Simulation summary

formula & space group & functional & result \\
\hline
YPd$_{4}$Sn & Pbam, no. 55 & DFT (r2SCAN) & ħω_p 4.09 eV; RMS Fermi velocity 4.89 ×10⁵ m/s; ρ$_{0}$ × λ 16.0 ×10⁻¹⁶ Ω m²; lowest plasma frequency ω$_{p}$ 3.29 eV; Drude plasma energy (maximum over directions) 4.68 eV; resistivity scaling figure of merit ρλ for the best axis 12.6 ×10⁻¹⁶ Ω m² \\
KNa$_{2}$PO$_{2}$S$_{2}$ & C2, no. 5 & DFT (r2SCAN) & hole mass 18° off the ab-plane normal 1.3 m0; hole effective mass along the b axis 5.8 m0; effective mass of holes at 18° to the a-axis 11 m0 \\